Within r²SCAN molecular dynamics, the recoil ejection of H from the surface of H/W(110) at a coverage of 10.6 atoms/nm² (outermost H atom with 3 H-W bonds to the surface, 3.454 eV recoil along the outward surface normal, 0.85 nm² cell, 0 K, single trajectory) is found to have a surface-normal KE of H (t = 2.15 fs) of 2.89 eV, a surface-normal KE of H (t = 4.65 fs) of 1.82 eV, a surface-normal KE of H (t = 7.95 fs) of 0.84 eV, a surface-normal KE of H (t = 12.65 fs) of 0.39 eV and a surface-normal KE of H (t = 18.82 fs) of 0.20 eV.
The recoil ejection of H from the surface of Si(111), with one H on each top Si atom, then modified (added HCl: 0.9 per nm²) (kick along the outward normal to the H atom, which has 1 H-Si bond to the surface and is outermost, 1.15 nm² cell at 0 K, one trajectory after a recoil of 3.593 eV) was studied in r²SCAN molecular dynamics, where its surface-normal KE of H (t = 2.18 fs) equals 2.47 eV, its surface-normal KE of H (t = 5.1 fs) equals 1.07 eV, its surface-normal KE of H (t = 9.62 fs) equals 0.47 eV and its surface-normal KE of H (t = 15.06 fs) equals 0.25 eV.
The recoil ejection of H from the surface of Ge(100)-(2×1) with one OH–H pair on every dimer, OH all on the same side of the row (5.664 eV H recoil perpendicular to and away from the surface, outermost site, 1 H–O surface bond, cell area 1.28 nm², 0 K, one run) was studied in r²SCAN molecular dynamics, where its surface-normal KE of H (t = 1.72 fs) equals 3.99 eV, its surface-normal KE of H (t = 3.96 fs) equals 1.49 eV, its surface-normal KE of H (t = 8.47 fs) equals 0.38 eV, its surface-normal KE of H (t = 14.99 fs) equals 0.22 eV and its surface-normal KE of H (t = 22.67 fs) equals 0.20 eV.